Calculated properties

Q: What does r²SCAN give for an O atom (bonded to 3 In and 1 Ga; 2.76 Å from the defect) at an O vacancy (charge 0; the missing O was bonded to 3 In; nearest metals In at 1.6 Å, In at 1.9 Å, In at 2.3 Å, In at 3.3 Å and In at 3.5 Å) in amorphous In-Ga oxide (In:Ga = 2:1) (remark: not checked against measurements; a learned potential made the glass; with the core hole its sign may differ)?
A: The initial-state ΔBE(O 1s) vs. the O mean in the defect-free film is 0.26 eV and the change in the atom's initial-state O 1s binding energy on introducing the defect is 0.23 eV.

Task: estimate the r²SCAN result for an O atom (bonded to 3 Ga; 2.66 Å from the defect) at an O vacancy with one H 2.1 Å away (charge -1; as H on metal; the missing O was bonded to 3 Ga; the metals nearest to the vacant site are Ga at 1.4 Å, Ga at 1.6 Å, Ga at 2.2 Å, Ga at 3.2 Å and Ga at 3.6 Å) in non-crystalline Ga2O3 (remark: not checked against measurements; a learned potential made the glass; metals trap two of the electrons; without the cell's charged background, about 0.2 eV higher per unit of positive charge; with the core hole its sign may differ).
Answer: initial-state ΔBE(O 1s) vs. the O mean in the defect-free film 0.29 eV and change in the atom's initial-state O 1s binding energy on introducing the defect -0.18 eV

Task: estimate the r²SCAN result for an O atom (bonded to 2 Ga and 1 Zn; 3.17 Å from the defect) at interstitial H (charge -1; as H on metal; nearest metals Zn at 1.6 Å, Ga at 2.1 Å, Ga at 2.4 Å, Zn at 3.0 Å and Zn at 3.1 Å) in amorphous GaZnO_x (Ga/Zn = 1/1) (remark: not checked against measurements; a learned potential made the glass; usually not the lowest form at this charge; without the cell's charged background, about 0.2 eV higher per unit of positive charge; with the core hole its sign may differ).
Answer: initial-state ΔBE(O 1s) vs. the O mean in the defect-free film -0.07 eV and change in the atom's initial-state O 1s binding energy on introducing the defect -0.04 eV

Task: estimate the r²SCAN result for an O atom (bonded to 2 In and 1 Ga; to 1 In and 2 Ga without the defect; 3.38 Å from the defect) at an O vacancy (charge +2; the missing O was bonded to 2 Ga; nearest metals Ga at 2.7 Å, Ga at 2.7 Å, Ga at 2.9 Å, Ga at 2.9 Å and Ga at 3.4 Å) in amorphous In-Ga oxide (In:Ga = 1:5) (remark: not checked against measurements; a learned potential made the glass; includes a lasting rearrangement of the glass; without the cell's charged background, about 0.2 eV higher per unit of positive charge; with the core hole its sign may differ).
Answer: initial-state ΔBE(O 1s) vs. the O mean in the defect-free film -0.32 eV and change in the atom's initial-state O 1s binding energy on introducing the defect -0.76 eV

Q: What does r²SCAN give for an O atom (bonded to 1 In, 1 Ga and 1 Zn; to 1 In, 1 Ga and 2 Zn without the defect; 3.25 Å from the defect) at an O vacancy with one H 4.2 Å away (charge -1; as H on metal; the missing O was bonded to 2 In and 2 Ga; the metals nearest to the vacant site are In at 1.6 Å, Zn at 1.8 Å, Ga at 1.9 Å, Ga at 3.1 Å and Ga at 3.6 Å) in amorphous In-Ga-Zn oxide (In:Ga:Zn = 2:3:1) (remark: not checked against measurements; a learned potential made the glass; it may ionize in a larger cell; metals trap two of the electrons, and in HSE06 such forms are almost never as stable as charge +1; without the cell's charged background, about 0.2 eV higher per unit of positive charge; with the core hole its sign may differ)?
A: The initial-state ΔBE(O 1s) vs. the O mean in the defect-free film is -0.69 eV and the change in the atom's initial-state O 1s binding energy on introducing the defect is -0.55 eV.

Task: estimate the r²SCAN result for an O atom (bonded to 3 In and 1 Zn; 2.70 Å from the defect) at an O vacancy holding two H (charge 0; as two H on metals; the missing O was bonded to 4 In; nearest metals In at 1.7 Å, In at 2.4 Å, In at 2.4 Å, In at 2.8 Å and Zn at 3.7 Å) in amorphous InZnO_x (In/Zn = 2/1) (remark: not checked against measurements; a learned potential made the glass; includes a lasting rearrangement of the glass; with the core hole its sign may differ).
Answer: initial-state ΔBE(O 1s) vs. the O mean in the defect-free film 0.19 eV and change in the atom's initial-state O 1s binding energy on introducing the defect 0.43 eV

Q: What does r²SCAN give for an O atom (bonded to 4 Ga; 3.25 Å from the defect) at an O vacancy holding one H (charge +1; as H on metal; the missing O was bonded to 1 In and 2 Ga; nearest metals Ga at 1.9 Å, In at 2.2 Å, Ga at 2.3 Å, Ga at 3.1 Å and Ga at 3.7 Å) in amorphous In-Ga oxide (In:Ga = 1:2) (remark: not checked against measurements; a learned potential made the glass; without the cell's charged background, about 0.2 eV higher per unit of positive charge; with the core hole its sign may differ)?
A: The initial-state ΔBE(O 1s) vs. the O mean in the defect-free film is 1.01 eV and the change in the atom's initial-state O 1s binding energy on introducing the defect is 0.09 eV.

Q: What does r²SCAN give for an O atom (bonded to 4 Zn; 3.19 Å from the defect) at interstitial H (charge -1; as a hydroxyl; nearest metals Ga at 2.4 Å, Zn at 2.5 Å, Zn at 2.5 Å, Zn at 2.7 Å and Zn at 2.7 Å) in amorphous GaZnO_x (Ga/Zn = 1/2) (remark: not checked against measurements; a learned potential made the glass; metals trap two of the electrons, and in HSE06 such forms are almost never as stable as charge +1; includes a lasting rearrangement of the glass; without the cell's charged background, about 0.2 eV higher per unit of positive charge; with the core hole its sign may differ)?
A: The initial-state ΔBE(O 1s) vs. the O mean in the defect-free film is -0.28 eV and the change in the atom's initial-state O 1s binding energy on introducing the defect is -0.15 eV.

Q: What does r²SCAN give for an O atom (bonded to 1 In and 3 Zn; 2.63 Å from the defect) at an O vacancy (charge 0; the missing O was bonded to 2 In and 2 Zn; nearest metals Zn at 1.5 Å, Zn at 1.6 Å, In at 2.3 Å, In at 2.6 Å and Zn at 2.9 Å) in amorphous InZnO_x (In/Zn = 1/2) (remark: not checked against measurements; a learned potential made the glass; with the core hole its sign may differ)?
A: The initial-state ΔBE(O 1s) vs. the O mean in the defect-free film is -0.28 eV and the change in the atom's initial-state O 1s binding energy on introducing the defect is 0.31 eV.

Task: estimate the r²SCAN result for an O atom (bonded to 2 Ga and 1 Zn; 3.84 Å from the defect) at interstitial H (charge +1; as a hydroxyl; nearest metals Ga at 2.4 Å, Zn at 2.6 Å, Ga at 2.6 Å, Zn at 3.1 Å and Ga at 3.1 Å) in amorphous GaZnO_x (Ga/Zn = 5/1) (remark: not checked against measurements; a learned potential made the glass; includes a lasting rearrangement of the glass; without the cell's charged background, about 0.2 eV higher per unit of positive charge; with the core hole its sign may differ).
Answer: initial-state ΔBE(O 1s) vs. the O mean in the defect-free film -0.23 eV and change in the atom's initial-state O 1s binding energy on introducing the defect 0.04 eV

Task: estimate the r²SCAN result for an O atom (of a hydroxyl; neighbours Ga at 1.92 Å (which has 5 O), Ga at 1.92 Å (5 O); H at 0.973 Å; 0.97 Å from the defect) at an O vacancy holding two H (charge +2; as one H on metal and a hydroxyl; the missing O was bonded to 2 Ga and 1 Zn; nearest metals Ga at 1.8 Å, Ga at 1.9 Å, Zn at 2.6 Å, Ga at 2.9 Å and Ga at 3.7 Å) in amorphous multicomponent oxide with In, Ga and Zn cations in a mole ratio of 1:4:1 (remark: not checked against measurements; a learned potential made the glass; without the cell's charged background, about 0.2 eV higher per unit of positive charge; with the core hole its sign may differ).
Answer: initial-state ΔBE(O 1s) vs. the O mean in the defect-free film 0.98 eV and change in the atom's initial-state O 1s binding energy on introducing the defect 1.05 eV

Task: estimate the r²SCAN result for an O atom (bonded to 1 In and 2 Ga; 3.70 Å from the defect) at interstitial H (charge +1; as a hydroxyl; nearest metals In at 2.7 Å, In at 2.8 Å, In at 3.0 Å, Ga at 3.2 Å and Ga at 3.3 Å) in reduced-density amorphous InGaZnO4 (ρ = 5.53 g cm⁻³) (remark: not checked against measurements; a learned potential made the glass; includes a lasting rearrangement of the glass; without the cell's charged background, about 0.2 eV higher per unit of positive charge; with the core hole its sign may differ).
Answer: initial-state ΔBE(O 1s) vs. the O mean in the defect-free film 0.40 eV and change in the atom's initial-state O 1s binding energy on introducing the defect -0.08 eV

Task: estimate the r²SCAN result for an O atom (neighbours Zn at 1.94 Å (which has 3 O), Zn at 2.01 Å (4 O), Zn at 2.01 Å (5 O), Zn at 2.04 Å (4 O); 3.33 Å from the defect) at interstitial H (charge -1; as H on metal; nearest metals Zn at 1.7 Å, Zn at 1.7 Å, Zn at 2.6 Å, In at 2.6 Å and In at 3.3 Å) in amorphous InZnO_x (In/Zn = 1/5) (remark: not checked against measurements; a learned potential made the glass; usually not the lowest form at this charge; without the cell's charged background, about 0.2 eV higher per unit of positive charge; with the core hole its sign may differ).
Answer: initial-state ΔBE(O 1s) vs. the O mean in the defect-free film 0.26 eV and change in the atom's initial-state O 1s binding energy on introducing the defect 0.46 eV

Task: estimate the r²SCAN result for an O atom (bonded to 3 In and 1 Zn; 2.86 Å from the defect) at an O vacancy (charge +2; the missing O was bonded to 2 In and 2 Zn; nearest metals Zn at 1.8 Å, In at 2.3 Å, In at 2.3 Å, Zn at 2.8 Å and Ga at 3.3 Å) in amorphous multicomponent oxide with In, Ga and Zn cations in a mole ratio of 1:1:2 (remark: not checked against measurements; a learned potential made the glass; without the cell's charged background, about 0.2 eV higher per unit of positive charge; with the core hole its sign may differ).
Answer: initial-state ΔBE(O 1s) vs. the O mean in the defect-free film 0.03 eV and change in the atom's initial-state O 1s binding energy on introducing the defect -0.23 eV

Q: What does r²SCAN give for an O atom (bonded to 3 In; 3.46 Å from the defect) at an O vacancy holding one H (charge -1; as H on metal; the missing O was bonded to 3 In; nearest metals In at 1.7 Å, In at 1.9 Å, In at 2.3 Å, Zn at 3.0 Å and In at 3.8 Å) in amorphous InZnO_x (In/Zn = 5/1) (remark: not checked against measurements; a learned potential made the glass; it may ionize in a larger cell; metals trap two of the electrons, and in HSE06 such forms are almost never as stable as charge +1; without the cell's charged background, about 0.2 eV higher per unit of positive charge; with the core hole its sign may differ)?
A: The initial-state ΔBE(O 1s) vs. the O mean in the defect-free film is -0.21 eV and the change in the atom's initial-state O 1s binding energy on introducing the defect is -0.03 eV.

Q: What does r²SCAN give for an O atom (bonded to 1 In and 2 Ga; 3.50 Å from the defect) at interstitial H (charge -1; as H on metal; nearest metals Ga at 1.7 Å, Zn at 1.7 Å, Ga at 2.4 Å, In at 2.9 Å and In at 2.9 Å) in amorphous multicomponent oxide with In, Ga and Zn cations in a mole ratio of 3:2:1 (remark: not checked against measurements; a learned potential made the glass; usually not the lowest form at this charge; without the cell's charged background, about 0.2 eV higher per unit of positive charge; with the core hole its sign may differ)?
A: The initial-state ΔBE(O 1s) vs. the O mean in the defect-free film is -0.53 eV and the change in the atom's initial-state O 1s binding energy on introducing the defect is -0.12 eV.

Task: estimate the r²SCAN result for an O atom (bonded to 4 In; 2.83 Å from the defect) at interstitial H (charge -1; as a hydroxyl; nearest metals In at 2.5 Å, In at 2.5 Å, Zn at 2.5 Å, In at 2.6 Å and In at 2.7 Å) in amorphous multicomponent oxide with In, Ga and Zn cations in a mole ratio of 5:1:3 (remark: not checked against measurements; a learned potential made the glass; it may ionize in a larger cell; metals trap two of the electrons, and in HSE06 such forms are almost never as stable as charge +1; includes a lasting rearrangement of the glass; without the cell's charged background, about 0.2 eV higher per unit of positive charge; with the core hole its sign may differ).
Answer: initial-state ΔBE(O 1s) vs. the O mean in the defect-free film 0.29 eV and change in the atom's initial-state O 1s binding energy on introducing the defect 0.24 eV

Task: estimate the r²SCAN result for an O atom (bonded to 1 In, 1 Ga and 1 Zn; to 1 In, 2 Ga and 1 Zn without the defect; 2.76 Å from the defect) at an O vacancy (charge +2; the missing O was bonded to 1 In and 2 Zn; nearest metals Zn at 1.9 Å, Zn at 2.2 Å, Zn at 2.6 Å, In at 3.0 Å and In at 3.4 Å) in amorphous multicomponent oxide with In, Ga and Zn cations in a mole ratio of 1:1:4 (remark: not checked against measurements; a learned potential made the glass; without the cell's charged background, about 0.2 eV higher per unit of positive charge; with the core hole its sign may differ).
Answer: initial-state ΔBE(O 1s) vs. the O mean in the defect-free film -0.09 eV and change in the atom's initial-state O 1s binding energy on introducing the defect -0.35 eV

Task: estimate the r²SCAN result for an O atom (bonded to 1 Ga and 2 Zn; to 2 Ga and 1 Zn without the defect; 1.93 Å from the defect) at an O vacancy (charge +2; the missing O was bonded to 1 Ga and 3 Zn; nearest metals Zn at 2.2 Å, Ga at 2.3 Å, Zn at 2.5 Å, Zn at 2.6 Å and Ga at 3.1 Å) in amorphous In-Ga-Zn oxide (In:Ga:Zn = 1:3:6) (remark: not checked against measurements; a learned potential made the glass; includes a lasting rearrangement of the glass; without the cell's charged background, about 0.2 eV higher per unit of positive charge; with the core hole its sign may differ).
Answer: initial-state ΔBE(O 1s) vs. the O mean in the defect-free film -0.28 eV and change in the atom's initial-state O 1s binding energy on introducing the defect -0.19 eV

Q: What does r²SCAN give for an O atom (bonded to 2 In and 1 Ga; 2.63 Å from the defect) at an O vacancy holding two H (charge 0; as two H on metals; the missing O was bonded to 3 In and 1 Zn; nearest metals In at 2.1 Å, In at 2.1 Å, Zn at 2.3 Å, In at 2.5 Å and Zn at 2.9 Å) in amorphous In-Ga-Zn oxide (In:Ga:Zn = 3:1:1) (remark: not checked against measurements; a learned potential made the glass; with the core hole its sign may differ)?
A: The initial-state ΔBE(O 1s) vs. the O mean in the defect-free film is -0.45 eV and the change in the atom's initial-state O 1s binding energy on introducing the defect is -0.11 eV.

Task: estimate the r²SCAN result for an O atom (bonded to 3 In; to 3 In and 1 Zn without the defect; 2.58 Å from the defect) at an O vacancy holding one H (charge +1; as H on metal; the missing O was bonded to 3 In; nearest metals In at 2.1 Å, In at 2.2 Å, In at 2.9 Å, In at 3.7 Å and In at 3.7 Å) in amorphous In-Ga-Zn oxide (In:Ga:Zn = 4:1:1) (remark: not checked against measurements; a learned potential made the glass; without the cell's charged background, about 0.2 eV higher per unit of positive charge; with the core hole its sign may differ).
Answer: initial-state ΔBE(O 1s) vs. the O mean in the defect-free film -0.64 eV and change in the atom's initial-state O 1s binding energy on introducing the defect -0.17 eV

Task: estimate the r²SCAN result for an O atom (bonded to 3 In and 1 Ga; 3.45 Å from the defect) at an O vacancy (charge +2; the missing O was bonded to 2 In and 1 Ga; nearest metals In at 1.9 Å, In at 2.3 Å, Ga at 2.6 Å, Ga at 3.1 Å and In at 3.2 Å) in amorphous In-Ga oxide (In:Ga = 1:1) (remark: not checked against measurements; a learned potential made the glass; without the cell's charged background, about 0.2 eV higher per unit of positive charge; with the core hole its sign may differ).
Answer: initial-state ΔBE(O 1s) vs. the O mean in the defect-free film 0.34 eV and change in the atom's initial-state O 1s binding energy on introducing the defect 0.02 eV

Q: What does r²SCAN give for an O atom (bonded to 3 Ga; 3.57 Å from the defect) at an O vacancy (charge 0; the missing O was bonded to 2 Ga and 1 Zn; nearest metals Ga at 1.7 Å, Ga at 1.7 Å, Zn at 2.8 Å, Ga at 3.2 Å and Ga at 3.3 Å) in amorphous In-Ga-Zn oxide (In:Ga:Zn = 1:3:2) (remark: not checked against measurements; a learned potential made the glass; with the core hole its sign may differ)?
A: The initial-state ΔBE(O 1s) vs. the O mean in the defect-free film is 0.44 eV and the change in the atom's initial-state O 1s binding energy on introducing the defect is -0.01 eV.

Task: estimate the r²SCAN result for an O atom (bonded to 1 In, 1 Ga and 2 Zn; 3.54 Å from the defect) at interstitial H (charge +1; as a hydroxyl; nearest metals Zn at 2.4 Å, Ga at 2.6 Å, Zn at 2.6 Å, Zn at 2.7 Å and In at 2.8 Å) in amorphous multicomponent oxide with In, Ga and Zn cations in a mole ratio of 5:1:6 (remark: not checked against measurements; a learned potential made the glass; without the cell's charged background, about 0.2 eV higher per unit of positive charge; with the core hole its sign may differ).
Answer: initial-state ΔBE(O 1s) vs. the O mean in the defect-free film 0.31 eV and change in the atom's initial-state O 1s binding energy on introducing the defect 0.30 eV

Q: What does r²SCAN give for an O atom (bonded to 2 Ga and 1 Zn; 3.41 Å from the defect) at interstitial H (charge +1; as a hydroxyl; nearest metals Ga at 2.3 Å, Ga at 2.6 Å, Ga at 2.7 Å, Ga at 3.1 Å and Ga at 3.3 Å) in amorphous GaZnO_x (Ga/Zn = 2/1) (remark: not checked against measurements; a learned potential made the glass; includes a lasting rearrangement of the glass; without the cell's charged background, about 0.2 eV higher per unit of positive charge; with the core hole its sign may differ)?
A: The initial-state ΔBE(O 1s) vs. the O mean in the defect-free film is -0.38 eV and the change in the atom's initial-state O 1s binding energy on introducing the defect is 0.10 eV.

Q: What does r²SCAN give for an O atom (bonded to 1 In, 1 Ga and 2 Zn; 3.51 Å from the defect) at an O vacancy (charge +2; the missing O was bonded to 2 In and 1 Zn; nearest metals In at 2.3 Å, Zn at 2.6 Å, Zn at 2.8 Å, In at 2.9 Å and Zn at 3.2 Å) in amorphous multicomponent oxide with In, Ga and Zn cations in a mole ratio of 2:1:2 (remark: not checked against measurements; a learned potential made the glass; without the cell's charged background, about 0.2 eV higher per unit of positive charge; with the core hole its sign may differ)?
A: The initial-state ΔBE(O 1s) vs. the O mean in the defect-free film is 0.70 eV and the change in the atom's initial-state O 1s binding energy on introducing the defect is 0.31 eV.

Q: What does r²SCAN give for an O atom (bonded to 3 In and 1 Zn; 3.05 Å from the defect) at an O vacancy (charge 0; the missing O was bonded to 2 In and 2 Zn; nearest metals Zn at 1.7 Å, In at 1.8 Å, In at 2.1 Å, Zn at 2.3 Å and Zn at 3.0 Å) in amorphous InZnO_x (In/Zn = 1/1) (remark: not checked against measurements; a learned potential made the glass; with the core hole its sign may differ)?
A: The initial-state ΔBE(O 1s) vs. the O mean in the defect-free film is 0.09 eV and the change in the atom's initial-state O 1s binding energy on introducing the defect is 0.13 eV.

Task: estimate the r²SCAN result for an O atom (bonded to 4 In; 3.71 Å from the defect) at an O vacancy with one H 2.1 Å away (charge -1; as H on metal; the missing O was bonded to 3 In; the metals nearest to the vacant site are In at 1.6 Å, In at 1.8 Å, In at 2.1 Å, In at 3.6 Å and In at 3.8 Å) in amorphous In2O3 (remark: not checked against measurements; a learned potential made the glass; it may ionize in a larger cell; metals trap two of the electrons, and in HSE06 such forms are almost never as stable as charge +1; without the cell's charged background, about 0.2 eV higher per unit of positive charge; with the core hole its sign may differ).
Answer: initial-state ΔBE(O 1s) vs. the O mean in the defect-free film -0.07 eV and change in the atom's initial-state O 1s binding energy on introducing the defect -0.02 eV